{"formula": "KLiCdSe₂", "sg": "I-4m2, No. 119", "xc": "PBEsol", "minimum optical phonon frequency ω_min at the Γ point (imaginary modes negative) [1/cm]": 61.81, "average electronic part of the relative permittivity": 5.423, "c-axis lattice thermal conductivity at 300 K [W/mK]": 0.616, "direction-averaged n(0)": 2.329}
{"formula": "KBa₂SbO", "sg": "P4/mmm, No. 123", "xc": "r2SCAN", "average volume per atom [Å³ per atom]": 30.8}